[r2SCANh] RbK2LaCl6 (No. 146), under uniaxial strain of +1.5% in the [0001] direction: calculated smallest direct gap = 6.723 eV
[B1WC] Ga3AlN2P2 (No. 8), under uniaxial strain of -0.75% in the [010] direction: calculated smallest direct gap = 1.015 eV